Calculated properties

According to GGA-PBEsol, Cu2HgGeTe2SSe (space group Cm) has a density of states within about 0.4 eV of the Fermi level of 0.176 states/eV per atom, a highest zone-centre vibration of the computed cell of 308.7 cm⁻¹ and an energy of mixing from Cu2HgGeS3Se and Cu2HgGeTe3Se in the Cm structure of 24.15 meV/atom.
According to GFN1-xTB (tight binding), TaMo3S4Se4 (space group P3m1) (remark: doubtful: it relaxed to a cell whose proportions differ from the given one's by over 8%) has a density of states within about 0.4 eV of the Fermi level of 0.306 states/eV per atom.
According to r2SCAN+D3(BJ)-ATM, orthorhombic ZrPtZnIn intermetallic (space group Imm2) has a density of states within about 0.4 eV of the Fermi level of 0.344 states/eV per atom.
At the HSE12 level, monoclinic Gd$_6$As$_2$PSb$_3$ (space group C2/m) shows a density of states within about 0.4 eV of the Fermi level of 0.086 states/eV per atom, a spin polarisation near the Fermi level of 34.11 % and a largest spin moment on one atom of 7.069 μB.